Calculated properties

Nb2GaC MAX phase, neutral Ga(i), 32-atom cell, chemical potentials of the pure elements by PBEsol (remark: doubtful) -> E_form 1.2 eV
WRuIr2O8 [Cmmm], neutral O(i), 24-atom cell, chemical potentials of the pure elements by PBE -> E_form 3.0 eV